First-principles data

Task: estimate the HSE06 hybrid DFT result for a gold–carbon defect pair (Au_Si–Cᵢ) in diamond cubic Si (charge -2, spin 1/2, about Cs symmetry, nucleus: Si with 4 Si at 2.33 to 2.37 Å, 3.29 Å from the atom with the most spin, mean of 2 alike).
Answer: net spin on the atom (in its Voronoi cell) 0.048 electrons, net s spin on the atom (in its PAW sphere) 0.008 electrons and net p spin on the atom (in its PAW sphere) 0.018 electrons